Compound, System, Theory, Ionisation energy [eV]
Hf2ZrS4Se2, "sheet, +1.6% uniaxial strain along a shortest lattice vector", DFT (r2SCAN), 6.45